Crystal & Symmetry & System & Functional & Remark & Substitution energy [eV] \\
\hline
orthorhombic NbW₃S₈ & Pmm2, no. 25 & As incorporated on the S sublattice (As_{S}) (site 3 of 4), substituted fraction x = 1/16 & PBE+D3(BJ) & - & 2.33 \\
cubic boron nitride & F4̄3m, no. 216 & C incorporated on the N sublattice (C_{N}), substituted fraction x = 1/27 & PBE+D3 & doubtful: it includes the strain energy of another functional's geometry & 4.41 \\
hexagonal ordered Ge₀.₇₅Si₀.₂₅ & P6₃mc, no. 186 & Al incorporated on the Ge sublattice (Al_{Ge}) (next to 1 Ge and 3 Si), doped at 1 in 24, biaxially strained by -1.6% in the (0001) plane & PET-OMat-S (machine-learned potential) & - & 0.42 \\
rhombohedral In₇PAs₆ & R3, no. 146 & Zn incorporated on the In sublattice (Zn_{In}) (site 1 of 3), substituted fraction x = 1/14 & DFT (r2SCAN) & - & 0.80 \\
rhombohedral B₂Al₃P₄As & R3m, no. 160 & Ge incorporated on the P sublattice (Ge_{P}) (site 2 of 4), substituted fraction x = 1/16 & optB86b-vdW & doubtful: it includes the strain energy of another functional's geometry & 0.69 \\
hexagonal ordered W₀.₅Mo₀.₅Te₂ & P6̄m2, no. 187 & Fe incorporated on the Mo sublattice (Fe_{Mo}), substituted fraction x = 1/4 & PET-OMat-S (machine-learned potential) & doubtful: it includes the strain energy of another functional's geometry & 1.35 \\
ScSbSeTe₂ & - & Sn incorporated on the Sb sublattice (Sn_{Sb}) in a sheet, substituted fraction x = 1/7 & DFT-PBEsol & doubtful & -0.40 \\
cubic cobalt metal & Fm3̄m, no. 225 & substitutional Sn impurity (Sn_{Co}), substituted fraction x = 1/27 & DFT (r2SCAN) & doubtful & 1.20 \\
Sc3In2N5 & C2/m & Pb substituting for In, 1 in 6 & MACE-MPA-0 (machine-learned potential) & - & 2.04 \\
orthorhombic Co₃NiSi₈ & Fmmm, no. 69 & Fe incorporated on the Co sublattice (Fe_{Co}) (site 2 of 2), substituted fraction x = 1/6 & r2SCAN+rVV10 & doubtful: it includes the strain energy of another functional's geometry & 0.90 \\
trigonal TaMoS₂Se₂ & P3m1, no. 156 & Te incorporated on the Se sublattice (Te_{Se}) (next to 3 Mo), substituted fraction x = 1/8 & DFT-PBE & doubtful: it includes the strain energy of another functional's geometry & 0.74 \\
TiW3Al2C2 & P3m1 & Ta substituting for W (site 2 of 3), 1 in 12 & DFT (r2SCAN) & - & -1.23 \\